Simulation summary

According to LDA, KPZn(11-20) surface in P-6m2 (8.1-Å-thick slab) has an IP of 3.58 eV.